RhGe5P3 in P1
functional: DFT-r2SCAN
calculated density: 5.53 g/cm3
cohesive energy of the solid: 4.11 eV per atom